Task: estimate the HSE06 on r²SCAN geometries result for an In atom (bonded to 6 O; 2.78 Å from the defect) at interstitial H (charge +1; as a hydroxyl; nearest metals Ga at 2.5 Å, In at 2.6 Å, In at 2.6 Å, In at 2.8 Å and Zn at 3.2 Å) in a-InGaZnO (In:Ga:Zn = 2:3:1) (remark: such values missed their lab check, which had only other elements; a learned potential made the glass; includes a lasting rearrangement of the glass; the sign means little, as η is near 1).
Answer: quadrupole coupling C_Q of ¹¹⁵In -222 MHz

Task: estimate the r2SCAN result for an In atom (bonded to 5 O; 3.31 Å from the defect) at interstitial H (charge -1; as H on metal; nearest metals In at 1.8 Å, In at 1.9 Å, In at 3.1 Å, In at 3.3 Å and Ga at 3.4 Å) in a-InGaZnO (In:Ga:Zn = 3:1:1) (remark: such values missed their lab check, which had only other elements; a learned potential made the glass; usually not the lowest form at this charge).
Answer: quadrupole coupling C_Q of ¹¹⁵In 230 MHz and field-gradient asymmetry η 0.21